Simulation summary

Q: What does SOGGA give for Al3P2Sb (I-4m2)?
A: The calculated bandgap energy is 0.80 eV.

Q: What does LDA give for VTiI6 (P-31m) (remark: not the ground state)?
A: The electronic density of states near the Fermi level (within about 0.2 eV) is 0.833 states/eV per atom, the spin polarisation in the vicinity of the Fermi level is 70.00 % and the largest local spin magnetic moment μ_spin is 2.028 μB.